a C vacancy close to the SiO2/4H-SiC interface, SiO2 covering both polar faces of the 4H-SiC (SiO2/4H-SiC(000-1) (C face) interface 2, site in the 4H-SiC 0.6 Å from the interface, 4 Si neighbours) was studied in HISS (remark: one site in one model; the same calculation in HSE06 missed its lab check), where its thermodynamic transition level ε(0/-1) relative to the 4H-SiC valence band maximum equals 3.34 eV and its thermodynamic transition level ε(-1/-2) relative to the 4H-SiC valence band maximum equals 3.60 eV. MoOCl4 adsorbed on a full inhibitor layer of butanethiol (bound by BuSH → C4H9S* + ½ H2; 5.9 per nm²) on bare Mo(110) (1.54 nm² cell) was studied in rev-vdW-DF2//r²SCAN+rVV10 (remark: not checked against measurements; it binds more strongly between the inhibitors; the adsorbed precursor is ionized, so this holds only at about one per cell), where its adsorption energy for molecular (undissociated) adsorption, negative if favorable equals -1.63 eV. Within DD-r²SCAN, a vacant In site in bixbyite indium(III) oxide in Ia-3 (6-fold O-coordinated In site, mean distance 2.18 Å, total magnetic moment 1 μB for q = -2 and 0 μB for q = -3, metastable configuration for q = -2) (remark: one charge is never the lowest (negative U); the host also self-traps holes; such values missed their lab check) is found to have an emission FWHM at 0 K for hole capture in charge state -3 of 0.44 eV. Ga-N scission by HOAc (aqueous, GaN modeled as the cluster Ga(OH)2(H2O)-NHGa(OH)2(H2O)) (3 extra explicit H2O, [etchant] = 1 M, incoming ligand coordinates to the metal first) was studied in r²SCAN-D4/SMD//B3LYP-D4 (remark: this method missed its lab check; includes the metal's uptake of water; the metal may hold too few waters; forms with a further bridge, which can be much lower, were left out), where its reactant-complex free energy at 25 °C, referenced to the free reactants equals -15.8 kJ mol⁻¹, its Gibbs free energy difference ΔG at 25 °C of transition state 1 (Ga-O formation accompanied by H transfer) with respect to the sum of the isolated reactants equals -0.5 kJ mol⁻¹, its Gibbs free energy of the intermediate (bond intact, new non-water ligand on the metal) relative to the separated reactants at 25 °C equals -20.4 kJ mol⁻¹, its G(TS2) − G(separated reactants) for the Ga–N bond-breaking step at 25 °C equals 23.6 kJ mol⁻¹ and its ΔG of the product complex vs. separated reactants (25 °C) equals -40.2 kJ mol⁻¹. Within ωB97M(2)//PBE0-D3(BJ), the gas-phase reaction AsH2(iPr) → AsH + C3H8 (remark: not checked against measurements) is found to have a ΔrH(298 K) of 130.7 kJ mol⁻¹. Nb_Al-V_Al pair in niobium trialuminide (Al3Nb) in I4/mmm (tetragonal D0_22-ordered, space group I4/mmm (No. 139)) was studied in PBEsol (remark: the same calculation in r2SCAN missed its lab check on diffusion in compounds), where its E_m in the basal plane equals 1.34 eV, its activation enthalpy of diffusion perpendicular to c, ΔH_f + ΔH_m, at stoichiometry and 300 °C equals 4.70 eV, its basal-plane migration barrier relative to the lowest metastable state on the path equals 0.57 eV, its migration energy E_m (∥ c) equals 1.59 eV and its defect formation energy plus migration barrier along the c axis, stoichiometric crystal at 300 °C equals 4.96 eV. Within optB88-vdW//rev-vdW-DF2, WCl4 in C2/m (remark: not checked against measurements; has imaginary modes) is found to have a Gibbs free energy of formation at 200 °C from solid W and Cl2 gas at 1 bar (harmonic approximation) of -0.769 eV per atom, a Gibbs free energy of formation at 300 °C from solid W and Cl2 gas at 1 bar (harmonic approximation) of -0.705 eV per atom and a Gibbs free energy of formation at 400 °C from solid W and Cl2 gas at 1 bar (harmonic approximation) of -0.642 eV per atom. The reaction Mo(CO)6 → Mo(CO)5* + CO at a full inhibitor layer of hexanethiol (bound by HexSH + OH* → C6H13S* + H2O; 4.5 per nm²) on amorphous Al2O3 with 7.2 OH/nm² (1.11 nm² periodic slab model) was studied in HSE06-D3(BJ)//r²SCAN+rVV10 (remark: not checked against measurements; from a constrained structure, not a true saddle; one patch of a glass that a learned potential made; the slab has a lower form), where its energy of the transition state with respect to the separated reactants equals 4.80 eV and its transition-state energy relative to the adsorbed state equals 5.29 eV. Within PBEsol, Pca2₁ HfO2 with 3.12% Sc on cation sites and 1.56% F on anion sites (fully relaxed (zero stress), one Hf31ScO63F SQS realization, single ferroelectric domain, Voigt axes 1 ∥ long lattice vector and 3 ∥ P counted from fluorite) (remark: not checked against measurements) is found to have a piezoelectric modulus e33 of -1.28 C/m², a piezoelectric modulus e31 of -1.52 C/m², a piezoelectric modulus e32 of -1.39 C/m², a piezoelectric modulus e15 of -0.24 C/m² and a piezoelectric modulus e24 of 0.65 C/m². Within r²SCAN-D4//ωB97X-D3(BJ), the ionizing electron–Ir(NH2)2 collision producing Ir(NH2) + NH2⁺ + 2e in the gas phase (remark: not checked against measurements) is found to have an E_th (thermochemical, 0 K) of 14.76 eV. The P–vacancy complex (P_Si–Va_C) in 4H-silicon carbide (ground-state configuration in each charge state) was studied in HSE06 (remark: it may have changed its form; not checked against measurements), where its strain-induced shift in formation energy under +2% in-plane biaxial strain on (001), q = -1, E_F = E_VBM equals -338 meV. Within r²SCAN + T-matrix and Boltzmann transport, a substitutional vanadium impurity at the Sn site in cassiterite (stannic oxide) (direction-averaged, defect charge +1, carrier-phonon scattering not included) (remark: this method missed its lab check on dopants that give free carriers; the defect's scattering is probably a little low; the change in the bonds probably reaches beyond the atoms calculated) is found to have a κ_lat(300 K) at a defect concentration of 1×10¹⁷ cm⁻³ of 47.1 W/m·K, a lattice component of the thermal conductivity at 300 K with 1 × 10¹⁸ defects per cm³ of 47.0 W/m·K, a lattice thermal conductivity (LTC) with 1 × 10^19 defects/cm^3 at T = 300 K of 45.4 W/m·K, a lattice heat conductivity for 1 × 10²⁰ defects per cubic centimetre at 300 K of 36.5 W/m·K and a phononic thermal conductivity at 300 K with 1 × 10²¹ defects per cubic centimetre of 18.4 W/m·K. Within r²SCAN molecular dynamics, one impact of a neutral 6.8 eV Xe atom on pristine Pt(111) (incidence angle 30° from the surface normal, impact parameters 0.85 and 1.93 Å to two top-layer Pt atoms, slab at 0 K) (remark: not checked against measurements; one trajectory, not a mean) is found to have a number of slab bonds that remain broken of 0.00. gaseous WClBr2 (name: dibromochlorotungsten) was studied in ωB97M-V//ωB97X-D3(BJ) (remark: not checked against measurements), where its vertical ionization energy equals 8.36 eV, its E(neutral) − E(anion) with both at the neutral equilibrium geometry equals 1.59 eV, its adiabatic electron affinity (AEA) equals 2.04 eV and its vertical detachment energy of the anion equals 2.67 eV. O2 as a molecular interstitial in an amorphous InGaZnO4 model obtained by cooling at 3 K ps⁻¹ (cavity-adjacent position occupied in the 0 charge state by spin-triplet O2, both O atoms uncoordinated by metal) was studied in r2SCAN (remark: a learned potential made the glass; not checked against measurements, and a related check on crystals missed; one site in one model), where its effective correlation energy U equals 0.43 eV. Within PBE0-D3(BJ)/SMD//B3LYP-D4, Ge-Si bond oxidation by H2O2 + HF in water (SiGe, cluster model Ge(SiH3)(OH)2-SiH3) (3 more explicit waters, c(etchant) = 1 mol/L, etchant preassembled, oxidation in multiple steps) (remark: this method missed its lab check; no saddle was found, so a constrained structure stands in for it) is found to have a ΔG(TS4) vs. separated reactants (Si-O formation, 25 °C) of 35.4 kJ mol⁻¹. an isolated neutral Cu–Nb atom pair (spin treatment: unrestricted, state: lowest found) was studied in scalar-relativistic Hartree-Fock (remark: unlike r2SCAN's), where its N_α − N_β at R = 1.1 Å equals 6, its N_α − N_β at R = 1.2 Å equals 6, its N_α − N_β at R = 1.3 Å equals 6, its N_α − N_β at R = 1.4 Å equals 6 and its N_α − N_β at R = 1.5 Å equals 6. An O atom (of a hydroxyl; neighbours In at 2.16 Å (which has 6 O), In at 2.31 Å (6 O); H at 0.969 Å; 0.97 Å from the defect) at interstitial H (charge +1; as a hydroxyl; nearest metals In at 2.6 Å, In at 2.7 Å, Zn at 2.7 Å, Zn at 2.8 Å and Zn at 3.0 Å) in amorphous indium gallium zinc oxide with an atomic ratio of In:Ga:Zn = 2:1:2 was studied in LAK ΔSCF on r²SCAN geometries (remark: a learned potential made the glass; without the cell's charged background, about 0.2 eV higher per unit of positive charge), where its O 1s binding energy relative to the average for oxygen in the defect-free film equals 1.45 eV. Within LDA on r²SCAN+rVV10 geometries, an unsupported (010) nanosheet comprising 6 cationic layers of m-HfO2 (P21/c) (peroxide-type oxygen adsorption on both sides, 1 O per side per 26 Å² cell) (remark: not checked against measurements) is found to have a γ_surf (mean of both faces, relative to the crystal and free O2 at 0 K) of 1.43 J m⁻², an E_rel w.r.t. monoclinic P21/c bulk and O2(g) at 0 K of 392.6 meV per cation, a ΔE_rxn for bare film + O2 → surface peroxide, per O added (negative if exothermic) of -0.494 eV and a magnitude of the vacuum-level step across the film of 0.00 eV. Within r²SCAN+rVV10//rev-vdW-DF2, the reaction AlH2(CH3)* → AlH2* + CH3* on Al/Ir-terminated IrAl(110) (remark: the same calculation in rev-vdW-DF2 missed its lab check; a bond is so stretched that an adsorbate may be little more than its pieces; the barrier may be far too high, as the path may not begin at the reactant's lowest pose) is found to have an activation energy from the adsorbed reactant of 1.53 eV. Within r²SCAN+rVV10, antipolar orthorhombic (Pbca) ZrO2 with Dy on 18.8% of the cation sites and compensating vacancies on 4.69% of the O sites (stress-free, one quasi-random Zr26Dy6O61 cell) (remark: the antipolar phase is strongly distorted; a more distorted form of the stress-free antipolar phase is lower) is found to have an effective CN of Dy of 6.8, a mean bond length around Dy of 2.310 Å, an effective CN of Zr of 6.6, a mean bond length around Zr of 2.143 Å, an effective CN of O of 3.4 and a mean bond length around O of 2.164 Å. the gas-phase dissociative electron attachment e⁻ + Me-amd → CH3NC(CH3)N⁻ + CH3 (parent molecule: the neutral radical of the N,N'-dimethylacetamidinato ligand) was studied in CCSD(T)//ωB97X-D3(BJ) (remark: not checked against measurements), where its E_th (thermochemical, 0 K) equals 1.31 eV. Within r²SCAN+rVV10, the reaction Ru(EtCp)(NC4H4) → C11H12NRu* + H* (by C-H scission; Ru(EtCp)(NC4H4) = (ethylcyclopentadienyl)(pyrrolyl)ruthenium) at a full inhibitor layer of bis(dimethylamino)dimethylsilane (bound by SiMe2(NMe2)2 → SiC6H17N2* + ½ H2; 1.9 per nm²) on pristine Ru(0001) (1.57 nm² periodic slab model) (remark: an unconfirmed saddle) is found to have a Bader atomic charge of the Ru atom taking part in the reaction, at the transition state of 0.09 e, a Bader atomic charge of the C atom taking part in the reaction, at the transition state of 0.17 e and a Bader atomic charge of the H atom taking part in the reaction, at the transition state of -0.05 e. Within LDA, a parallel-aligned BN homobilayer undergoing in-plane interlayer translation from Ab Bc to Ab Ca registry (4 GPa out-of-plane compression, bottom-to-top site notation, anions capitalized) (remark: the same calculation in r2SCAN+rVV10 missed its lab check) is found to have a shear domain-wall width w from the Frenkel-Kontorova (FK) model of 4.41 nm.